Task: estimate the PBE result for a sheet of Ti2STeSe2 (remark: doubtful: the cell and its end members may not have kept one structure).
Answer: mixing enthalpy ΔH_mix with respect to Ti2SSe3 and Ti2STe3 in the same 2D structure -2.368 meV atom⁻¹

Q: What does PBEsol give for a (10-10) film of CdSe (ca. 11 Å thick, outermost selenium exchanged for sulfur)?
A: The calculated smallest valence-to-conduction band gap at the same k-point is 1.204 eV.